Simulation summary

amorphous InGaZnO4 with a low mass density of 4.75 g cm⁻³, O atom (bonded to 2 Ga and 1 Zn; 3.42 Å from the defect) at interstitial H (charge -1; as H on metal; nearest metals Ga at 1.6 Å, Zn at 2.1 Å, Ga at 3.2 Å, Zn at 3.4 Å and In at 3.7 Å)
functional: HSE06 on r2SCAN geometries
remark: such values missed their lab check; a learned potential made the glass; usually not the lowest form at this charge
quadrupole coupling C_Q of ¹⁷O: 4.80 MHz